Q: What does HSE06 give for a carbon interstitial complexed with a vanadium dopant on a silicon site in 4H-carborundum [No. 186] (4H, Q = +1, total spin 1, on Si_k, approximately C_3v site symmetry) (remark: the ground state is unsure)?
A: The summed spin population Σρ(C) is 0.83 electrons, the summed spin population Σρ(Si) is 0.19 electrons and the summed spin population Σρ(V) is 0.98 electrons.